Calculated properties

[r²SCAN] CaAl2Si2-type BaCd2As2: lowest optical-branch frequency at the BZ center (negative for an imaginary mode) = 57.14 1/cm
[MACE-MPA-0 (machine-learned potential)] NbSiAs [P4/nmm]: lowest optical-branch frequency at the BZ center (negative for an imaginary mode) = 121.3 1/cm